First-principles data

Ni3O5H4 (space group P-3m1)
functional: r²SCAN+U+rVV10 shifted to the HSE06 gap
refractive index perpendicular to the c axis at 589 nm: 1.88
refractive index at 589 nm for light polarized along c: 1.87

GdLiO2 (space group Pnma)
functional: r²SCAN shifted to the HSE06 gap
real part of the refractive index for E ∥ a at 589 nm: 1.91
refractive index nb at 589 nm: 1.95
refractive index at 589 nm for light polarized along c: 1.87